{"formula": "stepped Si(001)-(2×1) with rebonded SB steps, H-terminated except at the reaction site", "case": "reaction CH3* + H* → CH4(g) (recombinative desorption) at the two atoms of the upper terrace's last dimer (Si-CH3 and Ge-H), surface cell area 4.73 nm²", "xc": "r2SCAN+rVV10", "remark": "not checked against measurements", "reaction energy including product desorption [eV]": 1.56, "pre-desorption reaction energy (to adsorbed products) [eV]": 1.40, "product desorption energy [eV]": 0.16}